[transition-state theory on PBE0-D3(BJ)] the gas-phase reaction InH2(hmds) → InH + SiMe3(NHSiMe3), hmds: bis(trimethylsilyl)amido (remark: not checked against measurements): log10 of the high-pressure-limit unimolecular rate constant k∞ in s⁻¹ at 200 °C = -6.6, log10 of the high-pressure-limit unimolecular rate constant k∞ in s⁻¹ at 300 °C = -3.1, log10 of the high-pressure-limit unimolecular rate constant k∞ in s⁻¹ at 400 °C = -0.7
[HSE06] Si DB with Si_2O backbonding near the HfSiO4/Si(001) interface, 0.6 Å into the Si from interface 2, the lower (001) face of Si against HfSiO4, total charge 0, reaction: Si-H → bare Si + H in a nearby bond (remark: one path at one site in one model; the products have a lower arrangement; this method missed its lab check): activation energy for the reverse reaction, Ea,r = 0.52 eV, energy of the final state relative to the initial state = 2.23 eV
[r2SCAN] substitutional Cl at the O site in amorphous InGaZnO4, at an O site originally bonded to Ga at 1.93 Å, Zn at 1.95 Å, Ga at 1.97 Å, Fermi level at the conduction band minimum, against ½Cl2 and ½O2 (remark: a learned potential made the glass; not checked against measurements; one site in one model; includes a lasting rearrangement of the glass): E_f (q = -1) = 2.96 eV
[r2SCAN+rVV10] wurtzite Ga0.67Sc0.33N(0001) capacitor with Ti(0001) electrodes under short-circuit boundary conditions, 8 cation planes thick, ordered alloy with zigzag chains of the rarer cation, hcp Ti strained to fit the film, single domain (remark: not checked against measurements): principal strain ε_min of the electrode constrained to the film lattice (negative if compressive) = -2.2 %, upper principal value of the electrode's lattice-mismatch strain when fitted to the film (positive if stretched) = -2.2 %